Computed values

1. tetragonal CdBeGe$_{2}$P$_{4}$ (I$\bar{4}$), germanium on the cadmium site (Ge$_{\mathrm{Cd}}$): r2SCAN with HSE06 band edges (remark: further charges may be stable) transition level above valence band (+2/+1) 1.20 eV, transition level below conduction band (+2/+1) 0.52 eV, transition level above valence band (+1/0) 1.41 eV, transition level below conduction band (+1/0) 0.30 eV